Computed values

According to B1WC, Pb4CdTeSe4 (space group #87) (remark: doubtful: it includes the strain energy of another functional's geometry) has an energy of mixing from Pb4CdTe5 and Pb4CdSe5 in the I4/m structure of 12.76 meV/atom.